DFT results

cubic perovskite AgMgF3 [Pm-3m] / r2SCAN / cell volume per atom 12.0 Å³/atom
dimerized NC-Si(NH)-O-Si-NH2 surface subjected to −1% strain / PBE / energy cost of strain and steric crowding 0.99 eV per dimer / IE 5.81 eV
Ba2Ni3N2 [Cmce] / r2SCAN+rVV10 / crystallographic density Dx 5.98 g/cm³ / cohesive energy per atom 4.62 eV per atom / electronic density of states at the Fermi level N(EF) 0.37 per eV per atom
In2ZrI6 [P21/c] / r2SCAN+rVV10 / crystallographic density Dx 5.12 g/cm³ / energy above the lowest-energy combination of other phases -22 meV/atom / cohesive energy per atom 3.06 eV per atom
LaPdSbO6 [P312] / r2SCAN+rVV10 / E_form -1.96 eV per atom
Ni2GaAlSi [P3m1] / r2SCAN / cell volume per atom 12.9 Å³/atom
HfNb7B8S8 [P3m1] / r2SCAN / E_form -1.06 eV per atom
CuS [F-43m], (210) surface / r2SCAN / E_surf 0.59 J m⁻²
Be3ZnPo2Te2 [C2] / r2SCAN+rVV10 / cell volume per atom 25.0 Å³/atom
MoS2: monolayer MoS2 with 1 H added and 3 Mo removed, structure 6d1972 / PBEsol / energy relative to the starting structure -2.95 eV
TlZrTe2 [R-3m], (0001) surface / r2SCAN+rVV10 / E_surf 0.35 J m⁻²
palmierite-type Ba3Nb2O8 / r2SCAN / computed lowest direct bandgap 5.40 eV
TmCu2ScS4 [P2/m] / r2SCAN (remark: 4f moments left out) / magnetic moment per atom 0.00 μB per atom
CsCdPO4 [P63], ion: Mn2+ / r2SCAN+U, scaled to measurement / Mn²⁺ emission energy (r2SCAN+U) 2.56 eV
NiSi2 on Si, type A, Pt first, doped to 2 × 10²⁰ cm⁻³ / PBE / work of separation per unit area 1.86 J m⁻²
NV⁻ center in diamond with one Ge atom at a side site under (+2, +2, +2)% strain / ΔSCF r2SCAN / ZPL position 1.696 eV